Compound  Symmetry  Functional  Mean Bader charge (Eu) [e]  Mean Bader charge (Fe) [e]  Mean Bader charge (Cl) [e]
EuFe2Cl8  P2/c  r²SCAN+U+rVV10  1.76  1.59  -0.62